Computed values

Within r²SCAN+rVV10, the etch step *Zn + *OH + HF(g) → *Zn-F + H2O(g) (HF turning OH into H2O, with its F going to Zn) on amorphous InGaZnO4 with 6.9 OH per nm² (1.16 nm² cell) (remark: one patch of a glass that a learned potential made; the saddle covers only part of the step; the surface is metastable, as it has a lower form) is found to have a r(Zn-F) at the TS, bond formed of 4.63 angstrom, a r(O-H) at the TS, bond formed of 1.19 angstrom, an interatomic F-H distance in the activated complex (bond cleaved by the reaction) of 1.16 angstrom, an interatomic O-In distance in the activated complex (bond cleaved by the reaction) of 2.11 angstrom, an interatomic O-Zn distance in the activated complex (bond cleaved by the reaction) of 3.37 angstrom and a lower bound on the imaginary frequency of the transition state of 67 cm-1.